Computed values

With DFT-r2SCAN, we obtain for BaHInPb (P3m1) a shear modulus of 24.5 GPa. With DFT-r2SCAN, we obtain for Ag2Y (I4/mmm) a shear modulus of 32 GPa and a Young's modulus of 85 GPa. Calculations on ReAlSi (P4/nmm) with DFT-r2SCAN yield a shear modulus of 182.2 GPa and a Young's modulus of 430 GPa. With r2SCAN+rVV10, we obtain for Au2MgO6 (P-31m) a shear modulus of 38 GPa and a Young's modulus of 95 GPa. Calculations on LaMg4Si4Y (P4/mmm) (spin polarisation off) with DFT-r2SCAN yield a shear modulus of 50 GPa and a Young's modulus of 122 GPa. With DFT-r2SCAN, we obtain for BaN2Zr (P4/nmm) a shear modulus of 43 GPa and a Young's modulus of 113 GPa. Calculations on CdSe4SnTl2 (I-42m) with r2SCAN+rVV10 yield a shear modulus of 15 GPa and a Young's modulus of 39 GPa. Calculations on As3SSc2Zr2 (P4/mmm) with DFT-r2SCAN yield a shear modulus of 65 GPa and a Young's modulus of 162 GPa. With r2SCAN+U, we obtain for KUO3 (Pm-3m) a shear modulus of 71.8 GPa. Calculations on MoN2Zn (P63mc) with DFT-r2SCAN yield a shear modulus of 112 GPa and a Young's modulus of 293 GPa. With DFT-r2SCAN, we obtain for GdGeMn2Si (I4mm) a shear modulus of 60.6 GPa and a Young's modulus of 148 GPa. Calculations on B2GeMo5 (I4/mcm) with DFT-r2SCAN yield a shear modulus of 135 GPa and a Young's modulus of 347 GPa.